Computed values

TiMo$_4$Cr (space group No. 12) by r2SCAN -> mean Ti Bader volume 9.8 Å^3, mean Mo Bader volume 16.9 Å^3, mean Cr Bader volume 12.7 Å^3
Ca$_5$Ag$_{12}$Zn$_2$ (space group No. 12) by r2SCAN -> mean Ca Bader volume 14.7 Å^3, mean Ag Bader volume 24.8 Å^3, mean Zn Bader volume 16.5 Å^3
BaYCo$_4$P$_4$ (space group No. 123) by r2SCAN -> mean Ba Bader volume 24.9 Å^3, mean Y Bader volume 13.8 Å^3, mean Co Bader volume 11.6 Å^3, mean P Bader volume 18.4 Å^3
CaPd$_4$In$_2$Al (space group No. 166) by r2SCAN -> mean Ca Bader volume 13.0 Å^3, mean Pd Bader volume 21.6 Å^3, mean In Bader volume 18.6 Å^3, mean Al Bader volume 7.7 Å^3
K$_2$GaF$_5$ (space group No. 12) by r2SCAN -> mean K Bader volume 18.3 Å^3, mean Ga Bader volume 6.5 Å^3, mean F Bader volume 14.5 Å^3
TiRhCuZn (space group No. 119) by r2SCAN -> mean Ti Bader volume 9.7 Å^3, mean Rh Bader volume 18.6 Å^3, mean Cu Bader volume 13.2 Å^3, mean Zn Bader volume 12.6 Å^3
SrCaGe$_2$N$_4$ (space group No. 82) by r2SCAN -> mean Sr Bader volume 16.3 Å^3, mean Ca Bader volume 12.8 Å^3, mean Ge Bader volume 9.2 Å^3, mean N Bader volume 15.6 Å^3
Ba$_2$RhZn (space group No. 194) by r2SCAN+rVV10 -> mean Ba Bader volume 46.7 Å^3, mean Rh Bader volume 30.4 Å^3, mean Zn Bader volume 20.8 Å^3